{"compound": "W3MoO12", "space_group": "Pmm2", "system": "+1% biaxial strain in the (010) plane, other dimensions held", "method": "r2SCAN meta-GGA", "mean distance to the nearest neighbour [Å]": 1.824, "shortest distance from Mo to its first shell of neighbours [Å]": 1.707, "longest distance from Mo to its first shell of neighbours [Å]": 1.904}